TaTi2NbO8 (space group Pmmm) by MACE-MPA-0 (machine-learned potential) (remark: doubtful: the cell and its end members may not have kept one structure) -> ΔH_mix relative to TaNb₃O₈ (Pmmm) and TaTi₃O₈ (Pmmm) -0.394 meV atom⁻¹